{"formula": "SiHCl3/NiSi2(111) (Si termination, CH2CHCH2 precoverage 5.2 nm⁻²)", "case": "periodic surface cell of 1.15 square nanometres", "xc": "r2SCAN+rVV10//rev-vdW-DF2", "remark": "the same calculation in rev-vdW-DF2 missed its lab check on clean surfaces; the surface itself rearranges; the layer has a lower arrangement that the search missed; the search may have missed a lower arrangement of the layer", "adsorption energy, with more negative values meaning stronger binding [eV]": -0.55, "change in adsorption energy relative to the clean surface (positive = weaker binding) [eV]": -0.14}
{"formula": "alpha-cristobalite SiO2 (101) surface carrying 4.9 × 10¹⁴ single silanols/cm²", "case": "band of the Hf-Cl stretch of Cl bonded to Hf (mixed with the skeletal bend at Ge bonded to four O; the lower in wavenumber of 2 such; one mode per cell) at the reacting site after the step Ge-O-H* + HfCl4 → Ge-O-HfCl3* + HCl (earlier: GeCl4 binds at O-H and loses Cl as HCl, then H2O replaces the grafted group's Cl with OH, releasing HCl (three times)), slab model with a cell area of 1.6 nm²", "xc": "DFT (PBEsol)", "remark": "not checked against measurements; the product may have lower forms; less sure, as it couples to atoms that were held", "IIR per cell (E ⊥ surface) [km/mol]": 9.9}
{"formula": "tetrakis(dimethylamido)hafnium adsorbed on bare Ni(100)", "case": "adsorbed without dissociation, 1.04/nm²", "xc": "vdW-DF2", "shortest interfacial Hf-Ni bond, adsorbate Hf to substrate Ni [Å]": 2.74}
{"formula": "Mg at the Σ19 (116)[1-10] symmetric tilt grain boundary in bcc Mo", "case": "substituting for Mo, 3.27 solute atoms per nm²", "xc": "LAK + Landauer transport", "remark": "the same calculation in r2SCAN missed its lab check on pure metals' clean boundaries; may not be converged", "ΔγGB (specific resistance change from the clean GB) [fΩ m²]": -0.009, "areal resistance [fΩ m²]": 0.887, "average electron reflection coefficient [%]": 51.4, "Landauer G/A [×10¹⁵ S/m²]": 0.5797}
{"formula": "4H-carborundum", "case": "pair made of magnesium replacing silicon and the silicon vacancy, kk configuration on Si sites, total magnetic moment 1 μ_B for q = +1 and 0 μ_B for q = 0", "xc": "HISS", "remark": "the spin is unsure; may be a broken-symmetry spin state; the same atoms are lower as another defect; such values missed their lab check", "free-to-bound emission linewidth at 0 K (electron capture in charge state +1) [eV]": 0.45}
{"formula": "In-Ga-Zn oxide (amorphous, 10:1:1 metal atomic ratio)", "case": "In atom (bonded to 6 O; 3.89 Å from the defect) at interstitial H (charge -1; as a hydroxyl; nearest metals Ga at 2.7 Å, Zn at 2.7 Å, In at 2.8 Å, In at 3.0 Å and In at 3.2 Å)", "xc": "HSE06 on r2SCAN geometries", "remark": "such values missed their lab check, which had only other elements; a learned potential made the glass; it may ionize in a larger cell; metals trap two of the electrons, and in HSE06 such forms are almost never as stable as charge +1; includes a lasting rearrangement of the glass", "indium-115 quadrupolar coupling C_Q [MHz]": -258}
{"formula": "heavily doped GaP (F-43m) with 3.12% substitution of Ga by Cd ([Cd] = 7.7×10²⁰ cm⁻³)", "case": "periodically repeated neutral dopants, lattice constants fixed at the undoped r2SCAN values", "xc": "r2SCAN meta-GGA", "remark": "not checked against measurements", "spin-orbit correction to the Fermi level's depth below the valence band maximum of the undoped host with rigid bands at the same hole density [eV]": 0.026}
{"formula": "a single Rh adatom at a close-packed step of Ag(100)", "xc": "r2SCAN+rVV10", "remark": "the adatom is metastable, as it's lower once it enters or rearranges the surface", "adatom energy at the step bottom relative to the terrace [eV]": -0.478}
{"formula": "bixbyite In2O3", "sg": "Ia-3", "case": "C on O's site, charge +3, spin 1/2, about C1 symmetry, nucleus: In with 5 O at 2.09 to 2.14 Å, 3.64 Å from the atom with the most spin", "xc": "PBEsol on HSE06 geometries", "remark": "this charge is never the stable one; the isotropic part lacks core polarization", "A_iso(¹¹⁵In) [MHz]": 137, "axial component of the ¹¹⁵In hyperfine tensor, (A∥ − a_iso)/2 [MHz]": 0.83}
{"formula": "a shorted capacitor of wurtzite AlN (0001) between Ru(0001) electrodes", "case": "8 cation planes thick, hcp Ru strained to fit the film, abrupt single-domain model, with 1/3 N added for each outermost cation at its top interface", "xc": "PBEsol on r2SCAN+rVV10 geometries", "remark": "not checked against measurements; such voltages were far off in lab checks, mostly with the wrong sign", "built-in voltage Vbi (top minus bottom electron barrier, D = 0) [V]": -0.37}
{"formula": "a free-standing (011) film of 12 cation layers cut from polar orthorhombic (Pca21) HfO2", "case": "polar axis c, with 3 H2O taken up on each face and 1 × (H⁺ taken off on the positive face and H⁺ added on the negative face) per 37 Å² cell", "xc": "one-shot HSE06 on r2SCAN+rVV10 orbitals and geometries", "remark": "not checked against measurements; the bare film is only metastable; some molecules are loosely bound and turn easily; sensitive to the arrangement of H", "ionization energy shift with respect to the bare film (referenced to the bulk band edge, average of both faces) [eV]": 0.14}
{"formula": "hydroxylated bixbyite Y2O3(111) with 3.1×10¹⁴ cm⁻² bridging OH groups", "case": "reaction O-H* + TiCl4 → O-TiCl3* + HCl (first ligand exchange), 1.94 nm² simulation cell", "xc": "r2SCAN+rVV10", "TS distance between the H and Cl atoms that become bonded [Å]": 1.42, "TS distance between the Ti and O atoms that become bonded [Å]": 1.75, "transition-state interatomic distance of the O–H bond broken in the reaction [Å]": 1.43, "transition-state interatomic distance of the Ti–Cl bond broken in the reaction [Å]": 2.84, "lower bound on the size of the imaginary frequency along the reaction coordinate at the TS [cm^-1]": 257}
{"formula": "columbium carbide", "sg": "Fm-3m", "case": "gallium replacing carbon", "xc": "PBEsol on r2SCAN geometries", "remark": "not checked against measurements; the ideal crystal is unstable in this method", "heat of solution of gallium (references: bulk Ga, diamond-phase carbon) [eV]": 3.48}
{"formula": "aqueous oxidation of the Si-Si bond of Si(OH)-Si at a corner of a ten-atom cage cut from silicon and capped with H, as on a (111) face (a cluster model of silicon) by H2SO5", "case": "+3 explicit H2O, [preassociated etchant] = 1 M, stepwise oxidation", "xc": "LC-ωPBE-D3(BJ)/SMD//B3LYP-D4", "remark": "this method missed its lab check", "reactant-complex free energy at 25 °C, referenced to the free reactants [kJ/mol]": 12.2, "G(adduct intermediate) − G(separated reactants) at 25 °C [kJ/mol]": 85.1, "ΔG(isolated reactants → TS2) at 25 °C (Si-O formation, Si-Si and O-O cleavage and 2 H transfers in TS2) [kJ/mol]": 107.7, "G_rel of the product complex (25 °C, reference: infinitely separated reactants) [kJ/mol]": -487.8}
{"formula": "In-Ga-Zn oxide (amorphous, 3:1:2 metal atomic ratio)", "case": "O atom (bonded to 1 In and 2 Ga; 2.69 Å from the defect) at an O vacancy holding one H (charge -1; as H on metal; the missing O was bonded to 1 In and 2 Zn; nearest metals Zn at 1.8 Å, In at 1.9 Å, Zn at 1.9 Å, In at 3.1 Å and Ga at 3.5 Å)", "xc": "r2SCAN meta-GGA", "remark": "not checked against measurements; a learned potential made the glass; it may ionize in a larger cell; metals trap two of the electrons, and in HSE06 such forms are almost never as stable as charge +1; without the cell's charged background, about 0.2 eV higher per unit of positive charge; with the core hole its sign may differ", "ΔEB(O 1s, initial state) with respect to the pristine-film O average [eV]": -0.06, "ΔEB(O 1s, initial state) with respect to the same site in the defect-free cell [eV]": -0.21}
{"formula": "the aqueous cleavage of the Si-Si bond of SiF3-Si(SiH3)(GeH3)2 (a cluster model of SiGe) by HF", "case": "3 further explicit waters, etchant at 1 mol/L, associative path", "xc": "PBE0-D3(BJ)/SMD//B3LYP-D4", "remark": "this method missed its lab check; B3LYP-D4 and ωB97M-V disagree, so the saddle may be misplaced; a lower path may exist", "ΔG‡(25 °C, largest rise from reactants or any earlier minimum) [kJ/mol]": 86.3, "log10 of the Eyring rate constant per bond (s⁻¹) at 25 °C and 1 M etchant": -2.3}